{"formula": "reaction Cu(hfac)(cod)* → Cu(cyclo[CCH2CH2CHCHCH2CH2CH])(hfac)* + H* on Al-terminated θ-CuAl2(001) precovered with 15.9 Al per nm²", "case": "1.83 nm² cell, cod: 1,5-cyclooctadiene, hfac: hexafluoroacetylacetonate", "xc": "r2SCAN+rVV10//rev-vdW-DF2", "remark": "the same calculation in rev-vdW-DF2 missed its lab check on clean surfaces' barriers; the surface itself rearranges", "Ea from the adsorbed reactant [eV]": 1.55, "apparent activation barrier, referenced to the gas-phase reactant [eV]": -1.53}
{"formula": "MoO₂F₂* dissociation to MoO₂F* + F* on C₂H₅/Mo(110) with 3.6 C₂H₅ species/nm²", "case": "1.12 nm² surface supercell", "xc": "optB88-vdW//rev-vdW-DF2", "remark": "the same calculation in rev-vdW-DF2 missed its lab check on clean surfaces' barriers", "Ea from the adsorbed reactant [eV]": 0.49, "apparent activation barrier, referenced to the gas-phase reactant [eV]": -3.56, "transition-state energy relative to that on the clean surface, both referenced to the gas phase [eV]": 0.11}
{"formula": "cyclo[C(CH₂CH₃)CH(O)CHCHCH](ad) → C5H4Et(ad) + O(ad) on rhodium (100)", "xc": "optB88-vdW//rev-vdW-DF2", "remark": "the same calculation in rev-vdW-DF2 missed its lab check", "Ea from the adsorbed reactant [eV]": 0.69}
{"formula": "the reaction SiCl2N(CH3)2* → SiClN(CH3)2* + Cl* on Co/Si-terminated CoSi2(110)", "xc": "optB88-vdW//rev-vdW-DF2", "remark": "the same calculation in rev-vdW-DF2 missed its lab check", "Ea from the adsorbed reactant [eV]": 0.32}
{"formula": "Ir(Me-amd)(CO)₂(ads) → Ir(CH₃NC(CH₃)NCH₂)(CO)₂(ads) + H(ads) on the Ir(111) surface precovered with 11.2 Al atoms per nm²", "case": "1.61 nm² cell, Me-amd: N,N'-dimethylacetamidinate", "xc": "rev-vdW-DF2", "remark": "this method missed its lab check on clean surfaces' barriers; the surface itself rearranges; an adsorbed state may be short-lived; the barrier may be far too high, as the path may not begin at the reactant's lowest pose; the search may have missed a lower arrangement of the layer; only an estimate, as no saddle converged", "Ea from the adsorbed reactant [eV]": 1.43}
{"formula": "reaction Ru(CH2CHCHCH2)(PhEt)* → Ru(CH2CHCHCH)(PhEt)* + H* on Ru(10-15) precovered with 5.9 CO per nm²", "case": "1.69 nm² cell, PhEt: ethylbenzene", "xc": "RPBE//rev-vdW-DF2", "remark": "an adsorbed state may be short-lived", "Ea from the adsorbed reactant [eV]": 0.67}
{"formula": "dissociation of adsorbed SiI₃CH₂CHCH₂ into adsorbed SiI₂CH₂CHCH₂ and I on Ni/Si-terminated NiSi(010) (b < a < c setting)", "xc": "r2SCAN+rVV10//rev-vdW-DF2", "remark": "the same calculation in rev-vdW-DF2 missed its lab check", "Ea from the adsorbed reactant [eV]": 0.23, "apparent activation barrier, referenced to the gas-phase reactant [eV]": -2.50}
{"formula": "CCHCC* → CCCC* + H* on Al/Ru-terminated RuAl(110)", "xc": "optB88-vdW//rev-vdW-DF2", "remark": "the same calculation in rev-vdW-DF2 missed its lab check", "Ea from the adsorbed reactant [eV]": 1.15}
{"formula": "the reaction CNH* → NH* + C* on Al-terminated D023-ZrAl3(110)", "xc": "optB88-vdW//rev-vdW-DF2", "remark": "the same calculation in rev-vdW-DF2 missed its lab check", "Ea from the adsorbed reactant [eV]": 0.47}
{"formula": "reaction Ni(acac)* → Ni* + acac* on Al-terminated NiAl(100)", "case": "acac: acetylacetonate", "xc": "RPBE//rev-vdW-DF2", "remark": "the saddle is mainly another motion than the bond's breaking", "Ea from the adsorbed reactant [eV]": 0.22}